When bcc W Σ9 (114)[1-10] symmetric tilt grain boundary, O diffusion is calculated with r2SCAN (remark: this method missed its lab check), the ΔE_seg (reference: most stable solute site in bulk W, negative = segregation favored) is -3.14 eV.